At the ωB97M-V//ωB97X-D3(BJ) level, the gas-phase dissociation AlFI⁺ → AlI + F⁺ (remark: not checked against measurements) shows a dissociation energy D_0 of 14.26 eV.

According to ωB97M-V//ωB97X-D3(BJ), the gas-phase dissociation GeF(NH2)⁺ → GeF + NH2⁺ (remark: not checked against measurements) has a dissociation energy D_0 of 5.35 eV.

At the ωB97M-V//ωB97X-D3(BJ) level, the gas-phase dissociation GeH2(NMe2)2⁺ → GeH(NMe2)2⁺ + H (remark: not checked against measurements) shows a dissociation energy D_0 of 1.83 eV.

According to ωB97M-V//ωB97X-D3(BJ), the gas-phase fragmentation of CoCl(CO)⁺ to Cl⁺ and neutral Co(CO) (remark: not checked against measurements; spin-contaminated) has a dissociation energy D_0 of 8.95 eV.

According to ωB97M-V//ωB97X-D3(BJ), the gas-phase dissociation Si(iBu)Cl3⁻ → SiCl3 + iBu⁻ (remark: not checked against measurements) has a dissociation energy D_0 of 4.18 eV.

According to ωB97M-V//ωB97X-D3(BJ), the gas-phase dissociation AlH(NMe3)⁺ → AlH⁺ + NMe3 (remark: not checked against measurements) has a dissociation energy D_0 of 2.60 eV.

According to ωB97M-V//ωB97X-D3(BJ), the gas-phase dissociation V(SH)⁻ → V + SH⁻ (remark: not checked against measurements; a ground state's spin is unsure) has a dissociation energy D_0 of 1.89 eV.

At the ωB97M-V//ωB97X-D3(BJ) level, the gas-phase fragmentation of RuF3Cl⁺ to F⁺ and neutral RuF2Cl (remark: not checked against measurements; a ground state's spin is unsure) shows a dissociation energy D_0 of 9.58 eV.